Calculated properties

Crystal	Symmetry	System	Functional	Result
Lu4CuIn3	P4/mmm	+0.8% biaxial strain in the (001) plane	r²SCAN	lattice constant a 3.436 Å; lattice constant c 15.92 Å; density 9.785 g/cm³; mean distance to the nearest neighbour 3.107 Å; shortest distance from Cu to its first shell of neighbours 2.926 Å; longest distance from Cu to its first shell of neighbours 2.926 Å
Sn2CuZnO6	No. 146	-	revTPSS	net magnetic moment 0.10 μB/atom